Q: What does r²SCAN give for the point defect N(O) in amorphous Al₄₂.₈₆N₁₄.₂₉O₄₂.₈₆ (site-to-site average) (remark: the same calculation in HSE06 failed its lab check in oxides; a learned potential made the glass)?
A: The (0/1-) CTL above the VBM is 0.97 eV.

Q: What does r2SCAN+SOC give for GdLu(PO₄)₂ (space group I-4m2)?
A: The orbital moment μ_L of Gd for spins parallel to the c axis is 0.015 μB and the m_L(Gd) with spins along the a direction is 0.014 μB.

Q: What does r2SCAN+SOC give for MgCoCu (space group Imma)?
A: The MCA constant is 0.30 MJ/m³ and the magnetic anisotropy ΔE is 0.077 meV per magnetic atom.

Q: What does r²SCAN give for KMo₃S₃ (space group P6₃/m)?
A: The η_Q(S) is 0.09.

Task: estimate the r2SCAN with HSE06 band edges result for Y on Ba's site in BaLa2PtO5 (space group P4/mbm).
Answer: (1+/0) CTL above the VBM 2.80 eV and (1+/0) CTL below the CBM 0.87 eV

Task: estimate the r2SCAN+rVV10 and r2SCAN result for Ba3SnS4 (space group Pmm2).
Answer: dimensionless Fröhlich coupling strength for electrons 3.28 and stabilisation energy of the electron polaron 87 meV

Task: estimate the r2SCAN with HSE06 band edges result for the point defect Znᵢ in B3 ZnO (optimal growth conditions for forming the defect) (remark: further charges may be stable).
Answer: formation energy (charge +2, Fermi level at VBM) -1.73 eV and formation energy (charge +1, Fermi level at VBM) 0.55 eV

Q: What does r2SCAN+U+rVV10 give for Rb₆Co₃Cl₁₄ (space group P1)?
A: The electron effective mass m_e* along the a direction is 24 m₀.

Q: What does HSE06+SOC give for holes in Ba3Mg2Sb4 (space group C2/m)?
A: The thermoelectric power at 300 K and a carrier density of 1e+21 cm⁻³ is 10 μV/K.

Q: What does r2SCAN with HSE06 band edges give for the point defect Al(Sn) in SrSnSi₃O₉ (space group P-6c2) (optimal growth conditions for forming the defect) (remark: further charges may be stable)?
A: The formation energy (E_F = E_g/2) is 0.79 eV.

Task: estimate the r2SCAN+SOC result for Zr₂Fe₃Ni (space group P6₃/mmc).
Answer: MCA constant 0.72 MJ/m³ and magnetic anisotropy ΔE 0.13 meV per magnetic atom

Q: What does r2SCAN+SOC give for K₃Fe(PO₄)₂ (space group P-3m1)?
A: The MCA constant is 0.023 MJ/m³ and the magnetic anisotropy ΔE is 0.027 meV per magnetic atom.

Task: estimate the r2SCAN+rVV10 result for Ac₂HgO₂S₂ (space group P-3m1).
Answer: zz component of the Hg electric-field-gradient tensor in its principal axis system -76.0 ×10²¹ V/m², η_Q(Hg) 0.00, magnitude of the Hg quadrupole coupling constant 711 MHz and highest ν_NQR(Hg) 356 MHz

Q: What does r2SCAN+SOC give for HfS₂ (space group P6₃/mmc) (remark: The undoped crystal's own electrons and holes change the coefficient by 10 μV/K or more up to 10¹⁸ per cm³ at 900 K, and the second set's often at heavier doping and lower temperature too. Those values hang on the gap, and on giving electrons and holes the same relaxation time. r2SCAN usually makes a gap too narrow. HSE06 gives these bands a gap of 1.82 eV)?
A: The intrinsic electrical conductivity divided by the relaxation time at 600 K is 3.9e-05 ×10¹⁸ per Ω m s.

Q: What does r²SCAN give for the 193Ir Mössbauer spectrum of IrSi64 (space group R-3m)?
A: The Ir quadrupole splitting is 5.41 mm/s, the zz component of the Ir electric-field-gradient tensor in its principal axis system is 35.1 ×10²¹ V/m² and the η_Q(Ir) is 0.00.

Task: estimate the r²SCAN result for PdPt₄InGe (space group P4/mmm).
Answer: zz component of the Ge electric-field-gradient tensor in its principal axis system 0.25 ×10²¹ V/m²